Computed values

Within DFT-r2SCAN, monoclinic Pb3Hg3SeTe5 (space group Cm) is found to have a lattice constant a of 17.15 Å, a lattice constant b of 4.597 Å, a lattice constant c of 11.44 Å, a density of 7.439 g/cm³, a mean distance to the nearest neighbour of 2.870 Å and a β of the conventional cell of 106.1 °.
monoclinic TiSe2O6 (space group P21/c) was studied in DFT-HSE06, where its onset of strong absorption (10 per μm) equals 4.266 eV, its reflectance at 589 nm equals 12.55 %, its refractive index at 589 nm equals 2.097, its extinction coefficient at 589 nm equals 0.000, its refractive index at 193 nm equals 2.095 and its extinction coefficient at 193 nm equals 0.895.
The (110) surface of ThIrBi (space group F-43m) (9.6 Å film) was studied in mTASK, where its ionization potential equals 2.93 eV.
Within HSE03, the (010) surface of CuCd2GaS4 (space group Cm) (3.9 Å film) is found to have a calculated smallest direct gap of 2.468 eV.
A neutral tellurium vacancy (site 1 of 6) in monoclinic cadmium mercury zinc telluride (Cd4HgZnTe6) (space group Cm) (36-atom supercell, referenced to the pure elements) was studied in r²SCAN+D3(BJ)-ATM, where its formation energy equals 2.84 eV.
Within DFT-r2SCAN, a tantalum substitutional on hafnium in tetragonal intermetallic MgHfZrZn (space group P4mm) (1/8 substitution) is found to have a density of states within about 0.4 eV of the Fermi level of 0.677 states/eV per atom.
Within DFT-PBEsol, Cu3Au-type Ni3In(311) surface (slab thickness = 4.4 Å) is found to have a density of states within about 0.2 eV of the Fermi level of 1.328 states/eV per atom, a spin polarisation near the Fermi level of -47.11 % and a largest spin moment on one atom of 0.522 μB.
orthorhombic lanthanum yttrium bismuth antimonide (La3Y2Bi4Sb) (space group Imm2) was studied in MACE-MPA-0 (machine-learned potential), where its volume equals 34.7 Å³ per atom.
A neutral Ag interstitial in SrAg4Ge2 (space group P2/m) (28-atom cell) was studied in DFT-HSE06, where its density of states within about 0.4 eV of the Fermi level equals 0.269 states/eV per atom.
A neutral hydrogen vacancy (site 3 of 4) in triclinic H4MnPO5F (space group P-1) (24-atom simulation cell) was studied in TASK, where its net spin moment of the cell equals 9 μB and its largest spin moment on one atom equals 4.663 μB.
Within PBEsol+D3(BJ), CsHg2TlTe4 (space group I222) (remark: doubtful: it relaxed to a cell whose proportions differ from the given one's by over 8%) is found to have a median energy of the optical transitions of 2.787 eV.
Within DFT-HSE06, monoclinic potassium ruthenium oxide (KRuO3) (space group P21/c) is found to have a formation energy of -1.25 eV per atom.
Within LAK, neutral tin on the gold site (next to 1 Au, 1 In and 6 Sn) in trigonal gold indium tin antimonide (Au4In3Sn2Sb) (space group P3m1) (30-atom supercell, referenced to the pure elements) (remark: doubtful: it includes the strain energy of another functional's geometry) is found to have a formation energy of 1.38 eV.
Within DFT-HSE06, a selenium substitutional on iodine in a sheet of La2GeI2 (1/14 substitution) (remark: doubtful) is found to have a work function of 4.98 eV.
A (010) film of manganese silver aluminum sulfide (Mn2Ag2AlS6) (≈10-Å-thick layer with the outermost S substituted by Te, indices in the ordered crystal's lattice basis) was studied in DFT-r2SCAN, where its net magnetic moment equals 0.45 μB per atom.
rhombohedral manganese copper selenide (Mn3Cu3Se8) (space group R-3m) was studied in DFT-HSE06, where its largest spin moment on one atom equals 3.696 μB.
Within PET-OMat-S (machine-learned potential), monoclinic lutetium cadmium sulfide (LuCd8S9) (space group Cm) (two solute atoms near each other) is found to have an interaction energy of the pair (negative for attraction) of 0.938 eV.
Within DFT-PBEsol, InAl3SbAs3 (space group P1) is found to have a hole mass (harmonic mean over directions) of 0.163 m_e and an energy of mixing from InAl3Sb4 and InAl3As4 in the Cm structure of 19.43 meV/atom.
Within r²SCAN+D3(BJ)-ATM, tetragonal intermetallic ZrRuPdGa(100) surface (space group I-4m2) (slab thickness = 6.3 Å) is found to have a work function of 4.08 eV.
A (100) film of intermetallic TiAu (≈14 Å thick, Au → Cu substitution at the outermost Au sites) was studied in vdW-DF, where its work function equals 3.61 eV.
Within BLYP+D3, a sheet of monoclinic AlPS4 (aluminium thiophosphate) (space group C2/m) (1 monolayer) is found to have a mean electron effective mass of 0.47 electron masses.
Within r²SCANh, a neutral sulfur vacancy (site 1 of 7) in triclinic lead bismuth sulfide (Pb3Bi2S6) (space group P-1) (44-atom simulation cell) is found to have a calculated widest gap near the Fermi level of 0.782 eV and a calculated gap between filled and empty levels of 0.342 eV.
A neutral tantalum vacancy in tetragonal tantalum nickel silicide (TaNi9Si2) (space group P4/mmm) (48-atom supercell, referenced to the pure elements) was studied in SevenNet-0 (machine-learned potential), where its formation energy equals 2.31 eV.
trigonal Hf4Sb2AsP(11-20) surface (space group P-3m1) (slab thickness = 9.5 Å) was studied in DFT-r2SCAN, where its surface energy equals 1.56 J/m².
A (10-10) slab of hexagonal gold rhodium oxide (AuRhO2) (space group P63/mmc) (slab thickness = 13.3 Å) was studied in r²SCAN+D3(BJ), where its ionization potential equals 4.95 eV.
Within HSEsol, an iodine substitutional on tellurium in monoclinic VPt2Se4Te2 (space group C2/m) (1/6 substitution) is found to have a net spin moment of the cell of 5.943 μB and a largest spin moment on one atom of 1.942 μB.
Within DFT (LDA), the (001) surface of wolframite-type NiMoO4 (space group P2/c) (9.7 Å film) (remark: not the ground state; doubtful: it includes the strain energy of another functional's geometry) is found to have a surface energy of 1.57 J/m².
Within TPSSh, orthorhombic indium aluminum gallium antimonide (In2AlGa13Sb16) (space group Amm2) is found to have a calculated widest gap near the Fermi level of 0.566 eV and a calculated gap between filled and empty levels of 0.566 eV.
Within HISS, trigonal intermetallic Fe3Co2Ni(11-20) surface (space group P3m1) (slab thickness = 6.1 Å) (remark: not the ground state; doubtful: the cells may be in different spin or electronic states, so their differences needn't come from the stated change) is found to have a density of states within about 0.2 eV of the Fermi level of 0.167 states/eV per atom and a spin polarisation near the Fermi level of 33.23 %.
monoclinic zirconium titanium molybdenum selenide (Zr2TiMoSe8) (space group C2/m) was studied in DFT-HSE06, where its calculated band gap equals 0.00 eV.
orthorhombic intermetallic MgScPt (space group Pnma) was studied in DFT-PBEsol, where its lowest optical phonon at the zone centre (negative if imaginary) equals 48.84 cm⁻¹.
Within DFT-PBEsol, tetragonal In5PAs4(001) surface (space group I4/mmm) (slab thickness = 14.0 Å) is found to have a work function of 4.61 eV.